## monoclinic ScInGaN3 [No. 9], neutral missing In atom, 36-atom supercell, elemental reference states
OFR2 results
remark: doubtful: it includes the strain energy of another functional's geometry
defect formation energy: 6.11 eV

## hexagonal Ti4C2AsSe [No. 187], neutral missing Ti atom (site 2 of 2), 32-atom supercell, elemental reference states
LAK results
remark: doubtful: it includes the strain energy of another functional's geometry
defect formation energy: 4.69 eV

## orthorhombic NbCoAs [No. 62], neutral missing Co atom, 24-atom supercell, elemental reference states
GGA-PBEsol results
defect formation energy: 0.55 eV

## orthorhombic Ba2CuGeSi2 [No. 69], neutral Cu antisite on the Si site, 24-atom supercell, elemental reference states
PET-OMAD-S (machine-learned potential) results
defect formation energy: 1.29 eV

## tetragonal Rh2PdSb [No. 139], neutral missing Sb atom, 32-atom supercell, elemental reference states
PET-OMat-S (machine-learned potential) results
defect formation energy: 3.46 eV

## Pd6NiAg [P4/mmm], neutral Ag vacancy, 32-atom cell, from the pure elements
HSE06 hybrid DFT results
remark: doubtful: it includes the strain energy of another functional's geometry
defect formation energy: 1.34 eV

## tetragonal LaMnFeSi2 [No. 119], neutral missing Fe atom, 25-atom supercell, elemental reference states
PET-OMat-S (machine-learned potential) results
defect formation energy: 1.84 eV

## tetragonal Ti3Cu2Al [No. 123], neutral Ti antisite on the Al site, 24-atom supercell, elemental reference states
DFT-LDA results
remark: doubtful: it includes the strain energy of another functional's geometry
defect formation energy: 0.86 eV

## Co4PtNi4 [I4/mmm], neutral Ni vacancy, 27-atom cell, from the pure elements
GGA-PBEsol results
defect formation energy: 1.85 eV

## hexagonal Ti3InN2 [No. 194], neutral interstitial H atom, 48-atom supercell, elemental reference states
GGA-PBEsol results
defect formation energy: 0.37 eV

## orthorhombic ordered Mg0.5Cd0.25Zn0.25Te [No. 25], neutral Zn antisite on the Te site (next to 2 Cd and 2 Mg), 32-atom supercell, elemental reference states
r2SCAN+SOC results
defect formation energy: 3.79 eV

## monoclinic LiH3O2 [No. 12], neutral missing H atom (site 2 of 2), 48-atom supercell, elemental reference states
DFT-LDA results
remark: doubtful: it includes the strain energy of another functional's geometry
defect formation energy: 3.55 eV

## hexagonal ordered W0.25Mo0.75SSe [No. 187], neutral missing Mo atom (next to 3 S and 3 Se), 36-atom supercell, elemental reference states
SevenNet-0+D3(BJ) (machine-learned potential) results
defect formation energy: 4.37 eV

## trigonal CdAl2SnO6 [No. 164], neutral missing O atom (next to 1 Al), 30-atom supercell, elemental reference states
PBEsol+D3(BJ) results
remark: doubtful: it includes the strain energy of another functional's geometry
defect formation energy: 2.56 eV

## shandite Co3Sn2S2, neutral missing S atom, 28-atom supercell, elemental reference states
GGA-PBEsol results
defect formation energy: 2.64 eV

## La5P4Sb [C2/m], neutral P vacancy (site 1 of 2), 30-atom cell, from the pure elements
BLYP results
remark: doubtful: it includes the strain energy of another functional's geometry
defect formation energy: 3.23 eV